DFT results

ωB97M-V//ωB97X-D3(BJ) predicts that the gas-phase dissociation PdMe2⁺ → PdMe + CH3⁺ (remark: not checked against measurements) has a dissociation energy at 0 K of 3.57 eV.

HISS gives Ag on Ge's site in diamond-cubic Ge (space group Fd-3m) (net spin 2 μB at charge -1 and 1 μB at charge -2) (remark: the spin is unsure; from an extrapolated curve; such barriers missed their lab check, and real ones can be far lower) a classical capture barrier from the configuration-coordinate curves (electron capture at charge -1) of 0.22 eV.

LAK on r2SCAN geometries gives a Ga atom (bonded to 4 O; 3.43 Å from the defect) at interstitial H (charge -1; as a hydroxyl; nearest metals Ga at 2.5 Å, Zn at 2.7 Å, In at 2.8 Å, In at 3.1 Å and In at 3.1 Å) in amorphous InGaZnO4 of low density (4.75 g/cm³) (remark: such values missed their lab check; a learned potential made the glass; metals trap two of the electrons, and in HSE06 such forms are almost never as stable as charge +1; includes a lasting rearrangement of the glass) a quadrupole coupling C_Q of ⁷¹Ga of -23.2 MHz.

r2SCAN meta-GGA gives vacancy-compensated Ca-doped ZrO2 (monoclinic, P21/c) with 3.12% Ca on cation sites and 1.56% vacancies on O sites (epitaxially strained to the (001) plane of the polar phase at 0% biaxial strain, in its own lowest-energy orientation, single Zr31CaO63 SQS) (remark: not checked against measurements) a shortest edge of the pseudocubic cell of 5.076 Å, a middle edge of the pseudocubic cell of 5.288 Å and a longest edge of the pseudocubic cell of 5.326 Å.

ωB97M-V//ωB97X-D3(BJ) gives gaseous Ru(EtCp)(CO)⁻ (triplet, anion of: carbonyl(ethylcyclopentadienyl)ruthenium) (remark: the singlet is spin-contaminated, so the true gap is probably about twice this) an electronic energy of the singlet relative to the triplet of 0.17 eV.

r2SCAN ΔSCF on r2SCAN+rVV10 geometries gives a surface Cl atom (bonded to Ga; level with the surface's top heavy atom; one of 3 alike) of GaN(0001) with 75% Cl coverage relative to the top-layer Ga sites (remark: its lab check passed, but had no case like this; the slab has an unscreened polarization field) a core-level Cl 2p3/2 binding energy (from the vacuum level, calibrated to one measured line) of 204.38 eV.

ωB97X-D3(BJ) predicts that the gas-phase formation of SiH3SiHCl2 and SiH4 from SiH2Cl2 and Si2H6 by silylation has a Si-H distance (reacting bond in the first reactant) of 1.47 Å, a Si-H Mayer bond order (reacting bond in the first reactant) of 0.94, a Hirshfeld charge on the Si in the first reactant of 0.35 e, a Si-Si distance (reacting bond in the second reactant) of 2.33 Å, a Si-Si Mayer bond order (reacting bond in the second reactant) of 0.95 and a Hirshfeld charge on the Si at the reaction site in the second reactant of 0.2 e.

r2SCAN+rVV10 predicts that (3-aminopropyl)triethoxysilane adsorbed on bare W(110) (1.13 nm² cell) has a shortest distance from the molecule's N to the surface's W of 2.30 Å, a shortest distance from the molecule's O to the surface's W of 2.31 Å and a net Bader charge of the adsorbed molecule of -0.19 e.